VCu [P4/mmm] was studied in DFT-HSE06, where its volume equals 12.3 A^3/atom.

Ba$_{2}$SrCaSe$_{3}$S [P1] was studied in DFT-r2SCAN, where its volume equals 31.6 A^3/atom.